First-principles data

Calculations on a Cl atom (in Cl2HO3Si; bonded to Si; one of 2 alike) of the adsorbed product of the step O-SiHCl2* + O3 → O-SiCl2(OOOH)* (earlier: SiHCl3 binds at O-H and loses Cl as HCl) on OH-terminated α-cristobalite SiO₂(101) bearing 4.9 single Si–OH groups per square nanometer (coverage 0.61 × 10¹⁴ cm⁻²) with PBEsol ΔSCF on r²SCAN+rVV10 geometries (remark: its lab check passed, but had no case like this; the product may have lower forms) yield a Cl 2p3/2 core-level binding energy (CLBE, from the surface's pre-adsorption vacuum level, aligned to one measured peak) of 206.01 eV.
Calculations on a Cl atom (bonded to 3 Pd of the surface) of reacted SiCl4 (split into Cl3Si (on Pd) and Cl (on Pd)) on clean Pd(111) (coverage 0.95 × 10¹⁴ cm⁻²) with PBEsol ΔSCF on r²SCAN+rVV10 geometries (remark: its lab check passed, but had no case like this; other products may be lower) yield a Cl 2p3/2 core-level binding energy relative to EF (calibrated against one experimental peak) of 198.15 eV.
With r²SCAN ΔSCF on r²SCAN+rVV10 geometries, we obtain for a Cl atom (bonded to Zr, and to W of the surface; one of 3 alike) of intact adsorbed ZrCl4 on clean W(110) (coverage 0.88 × 10¹⁴ cm⁻²) (remark: its lab check passed, but had no case like this; partly dissociated, with a bond stretched by over 18%) a Cl 2p3/2 core-level binding energy relative to EF (calibrated against one experimental peak) of 198.91 eV.
With PBEsol ΔSCF on r²SCAN+rVV10 geometries, we obtain for a Cl atom (bonded to Ti; Cl-Ti 2.23 Å) of intact adsorbed TiCl4 on bare a-Al₂O₃ (coverage 0.90 × 10¹⁴ cm⁻²) (remark: its lab check passed, but had no case like this; one small patch, and a learned potential made the glass; at best metastable, as a reacted form is lower) a Cl 2p3/2 core-level binding energy (CLBE, from the surface's pre-adsorption vacuum level, aligned to one measured peak) of 204.16 eV.
With RPBE ΔSCF on r²SCAN+rVV10 geometries, we obtain for a Cl atom (bonded to Mo, and to 2 Rh of the surface; one of 2 alike) of intact adsorbed MoOCl4 on clean Rh(111) (coverage 1.01 × 10¹⁴ cm⁻²) (remark: its lab check passed, but had no case like this; at best metastable, as a reacted form is lower) a Cl 2p3/2 core-level binding energy relative to EF (calibrated against one experimental peak) of 198.92 eV.
Calculations on a Cl atom (bonded to Si, and to Mo of the surface; one of 2 alike) of intact adsorbed SiMeCl3 on clean Mo(110) (coverage 0.89 × 10¹⁴ cm⁻²) with RPBE ΔSCF on r²SCAN+rVV10 geometries (remark: its lab check passed, but had no case like this; at best metastable, as a reacted form is lower) yield a Cl 2p3/2 core-level binding energy relative to EF (calibrated against one experimental peak) of 200.57 eV.
Calculations on a Cl atom (in CH3Cl2Si; bonded to Si, and to Ti of the surface; one of 2 alike) of reacted SiMeCl3 (split into CH3Cl2Si (on Ti) and Cl (on Ti)) on pristine TiN (100) facet (coverage 0.86 × 10¹⁴ cm⁻²) with RPBE ΔSCF on r²SCAN+rVV10 geometries (remark: its lab check passed, but had no case like this; other products may be lower) yield a Cl 2p3/2 core-level binding energy relative to EF (calibrated against one experimental peak) of 199.73 eV.
Calculations on a Cl atom (in Cl3Si; bonded to Si; Cl-Si 2.01 Å; one of 2 alike) of the adsorbed product of the step Si2Cl6 → SiCl3* + SiCl3* (SiCl3 = trichlorosilyl) on clean rutile TiO₂(110) surface (coverage 0.87 × 10¹⁴ cm⁻²) with PBEsol ΔSCF on r²SCAN+rVV10 geometries (remark: its lab check passed, but had no case like this; the product may have lower forms) yield a Cl 2p3/2 core-level binding energy (CLBE, from the surface's pre-adsorption vacuum level, aligned to one measured peak) of 205.36 eV.
With RPBE ΔSCF on r²SCAN+rVV10 geometries, we obtain for a Cl atom (bonded to 3 Pt of the surface) of the adsorbed product of the step MoOCl4 → MoOCl3* + Cl* on clean Pt(111) (coverage 0.94 × 10¹⁴ cm⁻²) (remark: its lab check passed, but had no case like this; the program warned about the relaxation's electronic state; the product may have lower forms) a Cl 2p3/2 core-level binding energy relative to EF (calibrated against one experimental peak) of 198.49 eV.
Calculations on a surface Cl atom (bonded to Si, and to Al of the adsorbate; 0.2 Å below the adsorbate-free surface's top heavy atom) beside intact adsorbed AlHMe2 on silicon (100) surface in the 2×1 reconstruction with one chlorine atom bonded to each dimer atom (coverage 0.85 × 10¹⁴ cm⁻²) with PBEsol ΔSCF on r²SCAN+rVV10 geometries (remark: its lab check passed, but had no case like this; at best metastable, as a reacted form is lower) yield a Cl 2p3/2 core-level binding energy (CLBE, from the surface's pre-adsorption vacuum level, aligned to one measured peak) of 205.01 eV.
With r²SCAN ΔSCF on r²SCAN+rVV10 geometries, we obtain for a Cl atom (bonded to Ta; Cl-Ta 2.25 Å) of intact adsorbed TaCl5 on clean Si₀.₅Ge₀.₅(100)-p(2×2) with buckled dimers (coverage 0.82 × 10¹⁴ cm⁻²) (remark: its lab check passed, but had no case like this; one random arrangement of the alloy; partly dissociated, with a bond stretched by over 18%; less sure, as electrons probably drifted into a level that the hole pulls down) a Cl 2p3/2 core-level binding energy (CLBE, from the surface's pre-adsorption vacuum level, aligned to one measured peak) of 204.69 eV.
With r²SCAN ΔSCF on r²SCAN+rVV10 geometries, we obtain for a Cl atom (in Cl2Ga; bonded to Ga) of reacted GaCl3 (split into Cl2Ga (on Ir) and Cl (on Ir)) on (2×2) phase of fcc-site O on Ir(111) at 1/4 ML coverage (coverage 0.98 × 10¹⁴ cm⁻²) (remark: its lab check passed, but had no case like this; other products may be lower) a Cl 2p3/2 core-level binding energy relative to EF (calibrated against one experimental peak) of 198.05 eV.
With LAK ΔSCF on r²SCAN geometries, we obtain for an added Cl atom (bonded to 3 Ti at 2.45 to 2.50 Å and 2 Hf at 2.57 to 2.62 Å; 1.5 Å into the orthorhombic Hf0.5Zr0.5O2 from the electrode's outer plane that the polarization points towards) at interstitial Cl (1.5 Å into the orthorhombic Hf0.5Zr0.5O2 from the electrode's outer plane that the polarization points towards) in a stack of orthorhombic Hf0.5Zr0.5O2 between TiN(111) electrodes with 5.6 more O per nm² (remark: atoms' shifts narrowly missed their lab check; one small model of the interface; the oxide has a head-to-head domain wall; includes a wider rearrangement of the stack; atoms move off their sites; the oxide's binding energies are probably too high) a Fermi-level-referenced Cl 2p3/2 binding energy (calibrated with one measured line) of 201.74 eV.
With HSE06 ΔSCF on r²SCAN+rVV10 geometries, we obtain for a Cl atom (bonded to 2 Zn of the surface) of reacted SiMe3Cl (split into C3H9Si (on F) and Cl (on Zn)) on fluorinated wurtzite ZnO(10-10) with 11.9 F per nm² (coverage 0.75 × 10¹⁴ cm⁻²) (remark: its lab check passed, but had no case like this; the surface is metastable, as it has a lower form; other products may be lower) a Cl 2p3/2 core-level binding energy (CLBE, from the surface's pre-adsorption vacuum level, aligned to one measured peak) of 205.22 eV.
With HSE06 ΔSCF on r²SCAN+rVV10 geometries, we obtain for a Cl atom (bonded to Hf; one of 4 alike) of intact adsorbed HfCl4 on Ge(100)(2×1) with 0.5 ML OH and 0.5 ML H paired on each dimer, with OH confined to one side of the row (coverage 0.78 × 10¹⁴ cm⁻²) (remark: its lab check passed, but had no case like this; at best metastable, as a reacted form is lower) a Cl 2p3/2 core-level binding energy (CLBE, from the surface's pre-adsorption vacuum level, aligned to one measured peak) of 203.05 eV.
Calculations on a Cl atom (in Cl3W; bonded to W, and to 3 Ta of the surface; one of 3 alike) of the adsorbed product of the step WCl4* → WCl3* + Cl* (earlier: WCl5 dissociates at its bond to Cl) on clean Ta(110) (coverage 0.81 × 10¹⁴ cm⁻²) with RPBE ΔSCF on r²SCAN+rVV10 geometries (remark: its lab check passed, but had no case like this; the product may have lower forms) yield a Cl 2p3/2 core-level binding energy relative to EF (calibrated against one experimental peak) of 200.12 eV.
With RPBE ΔSCF on r²SCAN+rVV10 geometries, we obtain for a Cl atom (in Cl3Nb; bonded to Nb, and to Si of the surface; Cl-Nb 2.54 Å, Cl-surface Si 2.28 Å) of reacted NbCl5 (split into Cl3Nb (on Ni and Si), Cl (on Si) and Cl (on Ni and Si)) on bare (010) surface of NiSi (space group Pnma, b < a and b < c) (coverage 0.89 × 10¹⁴ cm⁻²) (remark: its lab check passed, but had no case like this; the thin slab distorts; the surface is metastable, as it has a lower form; other products may be lower) a Cl 2p3/2 core-level binding energy relative to EF (calibrated against one experimental peak) of 198.88 eV.
Calculations on a Cl atom (in Cl2Ga; bonded to Ga, and to Si of the surface) of reacted GaCl3 (split into Cl2Ga (on Co and Si) and Cl (on Co and Si)) on clean CoSi₂(111) with the surface stacking sequence Si/Co/Si (coverage 0.91 × 10¹⁴ cm⁻²) with PBEsol ΔSCF on r²SCAN+rVV10 geometries (remark: its lab check passed, but had no case like this; other products may be lower) yield a Cl 2p3/2 core-level binding energy relative to EF (calibrated against one experimental peak) of 198.75 eV.
Calculations on a Cl atom (bonded to Si; one of 2 alike) of intact adsorbed SiCl2 on 1 ML H(fcc)/Ru(0001) (coverage 0.99 × 10¹⁴ cm⁻²) with r²SCAN ΔSCF on r²SCAN+rVV10 geometries (remark: its lab check passed, but had no case like this; a bond of the surface opens) yield a Cl 2p3/2 core-level binding energy relative to EF (calibrated against one experimental peak) of 198.87 eV.
Calculations on a Cl atom (in Cl3Ti; bonded to Ti) of the adsorbed product of the step O-H* + TiCl4 → O-TiCl3* + HCl on hexagonal La₂O₃(0001) hydroxylated to 10.0 OH groups/nm² (coverage 0.83 × 10¹⁴ cm⁻²) with PBEsol ΔSCF on r²SCAN+rVV10 geometries (remark: its lab check passed, but had no case like this; one of several forms of this termination; the surface is metastable, as it has a lower form; the product may have lower forms; a little less sure, as it converged slowly) yield a Cl 2p3/2 core-level binding energy (CLBE, from the surface's pre-adsorption vacuum level, aligned to one measured peak) of 201.63 eV.
Calculations on a Cl atom (in Cl4Ta; bonded to Ta; one of 2 alike) of reacted TaCl5 (split into Cl4Ta (on Hf and O) and Cl (on Hf)) on bare monoclinic HfO2(001) (coverage 0.95 per nm²) with PBEsol ΔSCF on r²SCAN+rVV10 geometries (remark: its lab check passed, but had no case like this; the surface is metastable, as it has a lower form; other products may be lower) yield a Cl 2p3/2 core-level binding energy (CLBE, from the surface's pre-adsorption vacuum level, aligned to one measured peak) of 203.99 eV.
With HSE06 ΔSCF on r²SCAN+rVV10 geometries, we obtain for a Cl atom (bonded to Cl, and to Ga of the surface) of intact adsorbed Cl2 on pristine GaN (10-10) facet (coverage 1.01 × 10¹⁴ cm⁻²) (remark: its lab check passed, but had no case like this; at best metastable, as a reacted form is lower; less sure, as electrons probably drifted into a level that the hole pulls down) a Cl 2p3/2 core-level binding energy (CLBE, from the surface's pre-adsorption vacuum level, aligned to one measured peak) of 204.92 eV.
Calculations on a Cl atom (bonded to Ti) of intact adsorbed TiCl4 on bare monoclinic ZrO2(-111) (coverage 0.75 per nm²) with PBEsol ΔSCF on r²SCAN+rVV10 geometries (remark: its lab check passed, but had no case like this) yield a Cl 2p3/2 core-level binding energy (CLBE, from the surface's pre-adsorption vacuum level, aligned to one measured peak) of 204.17 eV.
Calculations on a Cl atom (bonded to Ta) of intact adsorbed TaCl5 on TaN(100) (cubic, clean, distorted) (coverage 0.65 × 10¹⁴ cm⁻²) with r²SCAN ΔSCF on r²SCAN+rVV10 geometries (remark: its lab check passed, but had no case like this; the thin slab distorts; the surface is metastable, as it has a lower form; the slab is probably too thin, so it may be 0.4 eV off; a charge-transfer final state, so the main line may lie higher) yield a Cl 2p3/2 core-level binding energy relative to EF (calibrated against one experimental peak) of 197.73 eV.